Computed values

Q: What does MACE-MPA-0 (machine-learned potential) give for Zn₅CdCuO₇ (No. 160)?
A: The formation energy is -1.33 eV/atom.

Q: What does DFT (LDA) give for InTa₂Se₂S₂ (No. 44)?
A: The density of states within about 0.4 eV of the Fermi level is 0.437 states/eV per atom.